Computed values

Task: estimate the DFT-PBE result for LiHV2O6 (No. 146) (at the lattice parameters of LiHNb2O6).
Answer: mean distance to the nearest neighbour 1.683 Å and mean distance from the V site to its first shell of neighbours 1.882 Å